{"formula": "Hg2P3Cl", "sg": "C2/c", "case": "gap: own, wavelength: 1550, thickness: 500", "xc": "r2SCAN with independent particles and r2SCAN+rVV10's gap, where absorption reaches 1 per μm", "remark": "by direct transitions alone, 0.54 eV above the indirect gap", "photon energy at which the absorption coefficient reaches 1 μm⁻¹ [eV]": 1.91}
{"formula": "(10-11)-oriented MnFe8 surface", "sg": "R-3", "xc": "r2SCAN", "E_vac − EF [eV]": 3.88}